{"formula": "BaAuF5", "sg": "P-1, #2", "xc": "PBEsol", "remark": "doubtful", "cell parameter a [Å]": 4.883}